Calculated properties

formula  symmetry  case  method  remark  result
CH<sub>2</sub>* + O* -> CH* + OH* on Ir (100)  -  -  r2SCAN+rVV10//rev-vdW-DF2  the same calculation in rev-vdW-DF2 missed its lab check; a lower minimum lies just before the saddle  activation barrier from the separately adsorbed reactants 0.56 eV
SrTiO<sub>3</sub> in the perovskite structure with 1 Ca and 1 Hf substituting for Sr and Ti, respectively, per 8 f.u.  -  SG P1, 1 SQS cell, unstressed  GGA-PBEsol  not checked against measurements  lowest zone-center optical phonon (40-atom cell, no LO-TO splitting) 48 cm-1; highest zone-center optical phonon (40-atom cell, no LO-TO splitting) 830 cm-1
baddeleyite-type hafnium oxide  -  S–Si complex (S<sub>O</sub>–Si<sub>Hf</sub>), charge -1, spin 1/2, on the O site with 4 Hf at a mean 2.20 Å, about C1 symmetry, nucleus: Si with 3 O at 1.66 to 1.70 Å and 1 S at 2.26 Å, part of the defect and with the most spin  DD-PBE0 on HSE06 geometries  this charge is never the stable one; the isotropic part lacks core polarization  isotropic ²⁹Si hyperfine coupling a -1276 MHz; axial ²⁹Si hyperfine coupling b (A∥ = a + 2b) -38.2 MHz
otherwise clean Ge(001)-2×1  -  reaction CH3* → CH2* + H* (decomposition of an adsorbed fragment; the group's H moves to a surface Ge atom that is three or more bonds from its site) at the two atoms of one dimer (Ge-CH3 and Ge-H), 2.56 nm² cell  r2SCAN+rVV10  this method missed its lab check on barriers; a lower path may exist; may be too high, as neighbouring dimers tilt alike at a saddle  activation barrier 2.93 eV
In-Ga-Zn oxide (amorphous, 3:2:1 metal atomic ratio)  -  O atom (neighbours Ga at 1.81 Å (which has 4 O), Zn at 2.00 Å (4 O), In at 2.08 Å (5 O); 2.46 Å from the defect) at an O vacancy (charge +2; the missing O was bonded to 1 In, 1 Ga and 1 Zn; nearest metals In at 2.2 Å, Ga at 2.5 Å, Zn at 2.7 Å, Zn at 2.7 Å and In at 3.5 Å), broadening of 1 eV, energy axis shifted so the ZnO peak matches experiment  r2SCAN with half a core hole  such values missed their lab check; a learned potential made the glass  onset of the O K-edge absorption (where the cross-section reaches 0.25 Mb) 531.46 eV; centroid of the O K-edge absorption (over 528 to 548 eV) 538.80 eV; peak energy of the O K-edge absorption (1st of 3 peaks) 534.6 eV; peak energy of the O K-edge absorption (2nd of 3 peaks) 536.5 eV; peak energy of the O K-edge absorption (3rd of 3 peaks) 538.2 eV
an O vacancy with added H and F near the interface of monoclinic HfO2(001) on amorphous SiO2  -  0.7 Å into the monoclinic HfO2 from interface 1  r²SCAN  one site in one model; the same calculation in HSE06 missed its lab check  transition level above valence band of monoclinic HfO2 (+2/0) 2.79 eV
hexagonal ruthenium  P6<sub>3</sub>/mmc  cleavage fracture on a (0001) plane decorated with Cu_Ru substitutional defects, Cu coverage of the plane 15.79 atoms nm⁻² or 1 per primitive 1×1 cell, no net cell charge, cleavage through a 2.13 Å interlayer gap  r²SCAN  this method missed its lab check  change in the relaxed work of separation per Cu atom (its segregation energy from the crystal to the new surface, negative if it embrittles) -0.70 eV; relative change in the relaxed work of separation (from the pure crystal's) -31.6 %
gaseous BF3(PMe3)  -  name: trifluoro(trimethylphosphine)boron  binary-encounter-Bethe (BEB) theory on Hartree-Fock orbitals with an ωB97M-V threshold  this method missed its lab check  peak total electron-impact ionization cross section 14.8 Å²
non-crystalline SiO<sub>2</sub> carrying 4.1 fluorine atoms per nm² of surface  -  surface Si atom (bonded to 4 O, and to O of the adsorbate; 3.1 Å below the adsorbate-free surface's top heavy atom) beside intact adsorbed BuPO3H2, surface concentration Γ = 0.69 nm⁻²  PBEsol ΔSCF on r2SCAN+rVV10 geometries  its lab check passed, but had no case like this; one small patch, and a learned potential made the glass; the surface is metastable, as it has a lower form  core-level Si 2p3/2 binding energy (from the vacuum level of the adsorbate-free surface, calibrated to one measured line) 109.27 eV; core-level Si 2p3/2 binding-energy shift (relative to the substrate's own line) 0.02 eV
gas-phase ligand-exchange reaction WH<sub>3</sub>(O)Cl + SiH<sub>4</sub> → WH<sub>4</sub>(O) + SiH<sub>3</sub>Cl  -  -  transition-state theory with Eckart tunneling on ωB97M-V//ωB97X-D3(BJ)  not checked against measurements  log10 of the reaction probability per collision (100 °C, high-pressure limit) -14.7; log10 of the reaction probability per collision (200 °C, high-pressure limit) -12.5; log10 of the reaction probability per collision (300 °C, high-pressure limit) -11.0; log10 of the reaction probability per collision (400 °C, high-pressure limit) -10.0
a free-standing (010) film of 6 cation layers cut from polar orthorhombic (Pca21) ZrO2  -  polar axis c, 1×2 cell, bare  one-shot HSE06 on r2SCAN+rVV10 orbitals and geometries  not checked against measurements; it may have no barrier to the lower form; only metastable  surface energy (mean of both faces) 1.69 J/m²; energy relative to the bulk monoclinic (P21/c) phase 534.9 meV per cation
dissociation of adsorbed HI into adsorbed H and I on Rh(111) with 11.9 preadsorbed F atoms per nm²  -  periodic surface cell of 1.01 square nanometres  rev-vdW-DF2  not checked against measurements; an adsorbed state may be short-lived  reaction energy (each species adsorbed separately) -0.57 eV